Simulation summary

compound; symmetry; system; theory; remark; result
ordered ScSe0.8S0.2; I4/m, no. 87; -; r2SCAN+SOC; -; DOS within ~0.4 eV of E_F 0.488 states/eV per atom
Pd3AuSn2Sb6; R-3; -; MS0; -; DOS within ~0.4 eV of E_F 0.433 states/eV per atom
TiNbAl2; P4/mmm, no. 123; neutral Ti on the Al site, simulation box of 32 atoms; DFT-HSE06; -; DOS within ~0.4 eV of E_F 0.471 states/eV per atom
TaW3S3Se5; Pm, no. 6; -; r2SCAN-L; -; DOS within ~0.4 eV of E_F 0.297 states/eV per atom
In8N4P2SbAs; Cm, no. 8; -; DFT-HSE06; -; DOS within ~0.4 eV of E_F 0.096 states/eV per atom
L12 NbRh3; -; Nb-site Ca, 12.5% Ca doping; r2SCAN+SOC; -; DOS within ~0.4 eV of E_F 0.652 states/eV per atom
Ni3Pd3InSn; Pm, no. 6; -; DFT-PBEsol; -; "DOS within ~0.4 eV of E_F 0.952 states/eV per atom; mixing energy relative to Ni6InSn and Pd6InSn in the P-6m2 structure 38.89 meV/atom"
V4MnIr5; P4/mmm, no. 123; -; DFT-PBEsol; -; "DOS within ~0.4 eV of E_F 1.065 states/eV per atom; spin polarization near E_F 3.41 %"
La4IrPdTe2; P2/m, no. 10; -; r2SCAN+SOC; -; DOS within ~0.4 eV of E_F 0.608 states/eV per atom
ScMn4Al8; I4/mmm, no. 139; neutral Al on the Mn site, simulation box of 26 atoms; HISS; -; DOS within ~0.4 eV of E_F 0.238 states/eV per atom
Ta2NbWS8; P3m1, no. 156; -; r2SCAN+rVV10; -; DOS within ~0.4 eV of E_F 0.498 states/eV per atom
Y6In2C; Fm-3m, no. 225; C-site Si, substituted fraction x = 1/4; DFT-r2SCAN; -; DOS within ~0.4 eV of E_F 0.691 states/eV per atom
ScZrBi; I4/mmm, no. 139; neutral Sc-site vacancy, simulation box of 30 atoms; DFT-HSE06; -; DOS within ~0.4 eV of E_F 0.756 states/eV per atom
NbVB; I4/mmm; neutral B vacancy, 30-atom cell; HSEsol; -; DOS within ~0.4 eV of E_F 0.379 states/eV per atom
Hf4SSe3Te4; Pm; -; SCAN+rVV10; -; DOS within ~0.4 eV of E_F 0.140 states/eV per atom
YRuIn5; P4/mmm, no. 123; neutral Y self-interstitial, simulation box of 28 atoms; vdW-DF-C09; -; DOS within ~0.4 eV of E_F 0.422 states/eV per atom
Mg3RhAg; Cmcm, no. 63; -; DFT-PBEsol; -; DOS within ~0.4 eV of E_F 0.391 states/eV per atom
Mg6Sn5Bi; C2/m; Ge substituting for Sn (site 3 of 3), 1 in 10; DFT (LDA); -; DOS within ~0.4 eV of E_F 0.410 states/eV per atom
Sr2CaPt7Si2; C2/m; -; r2SCAN+SOC; -; DOS within ~0.4 eV of E_F 0.345 states/eV per atom
Ir3RhAl6; P3m1, no. 156; -; DFT-PBEsol; -; DOS within ~0.4 eV of E_F 0.473 states/eV per atom
CoNi3Ag2Al6; I4mm, no. 107; -; DFT-PBEsol; -; "DOS within ~0.4 eV of E_F 0.426 states/eV per atom; G_H 57.92 GPa; modulus of elasticity (Hill average) 153.4 GPa; highest Gamma-point phonon wavenumber of the calculated cell 356.3 cm-1; mixing energy relative to Co2AgAl3 and Ni2AgAl3 in the P4/mmm structure 6.465 meV/atom; ν (Hill average) 0.324"
Hf6C3N2O; P-1, no. 2; neutral Hf-site vacancy (next to 3 C and 3 N), simulation box of 36 atoms; HSEsol; -; DOS within ~0.4 eV of E_F 0.175 states/eV per atom
PdAu3; Pmm2; neutral H interstitial, 32-atom cell; optPBE-vdW; -; DOS within ~0.4 eV of E_F 0.342 states/eV per atom
NbV2W9; Immm; -; r2SCAN+SOC; doubtful: the average over energy may be far from the value at the Fermi level itself, and can even change the other way; DOS within ~0.4 eV of E_F 0.418 states/eV per atom
Ag5Al7; Cmmm; Sn substituting for Al (next to 7 Ag and 5 Al), 14.3% Sn; DFT-HSE06; -; DOS within ~0.4 eV of E_F 0.250 states/eV per atom
Hf4SnC2Se; P-6m2, no. 187; Se-site Br, substituted fraction x = 1/4; MS0; -; DOS within ~0.4 eV of E_F 0.291 states/eV per atom
MgTaRu2; Fm-3m, no. 225; Ta-site Hf, 12.5% Hf doping; DFT-PBEsol; -; DOS within ~0.4 eV of E_F 0.753 states/eV per atom
W3SnS7Se; P3m1; Bi substituting for S (site 7 of 7), 1 in 21; r2SCAN+rVV10; -; DOS within ~0.4 eV of E_F 0.188 states/eV per atom
Ba4Sc3O10; I4/mmm, no. 139; -; AM05; -; DOS within ~0.4 eV of E_F 0.968 states/eV per atom
hexagonal ZrO; -; Zr-site Sc (6-fold site), 11.1% Sc doping; DFT-PBEsol; -; DOS within ~0.4 eV of E_F 0.164 states/eV per atom
Ca2Rh; Fm-3m, no. 225; -; DFT-PBEsol; -; DOS within ~0.4 eV of E_F 0.616 states/eV per atom
TiTaB3; Cmcm; neutral Ta vacancy, 50-atom cell; DFT-PBEsol; -; DOS within ~0.4 eV of E_F 0.219 states/eV per atom